First-principles data

CaSO₄ [P4₂nm], no spin by r²SCAN -> density 2.35 g/cm3, cohesive energy (E_coh) 4.91 eV per atom; vs observed: CaSO4 (Cmcm): cohesive energy = 2887.8 kJ/mol (298 K, standard enthalpy of atomisation); CaSO4 (anhydrite, Cmcm): density = 2.95 g/cm³ (given as specific gravity)
Ti₂SnB [R3m] by r²SCAN -> density 6.14 g/cm3, cohesive energy (E_coh) 5.23 eV per atom, density of states at the Fermi level 0.456 per eV per atom
Rb₂ZnGeSe₄ [I4̄2m] by r2SCAN+rVV10 -> density 4.71 g/cm3, energy relative to competing phases 7 meV/atom, cohesive energy (E_coh) 3.25 eV per atom
K₂CoH₇ [P3m1], no spin by r²SCAN -> density 2.03 g/cm3, cohesive energy (E_coh) 2.47 eV per atom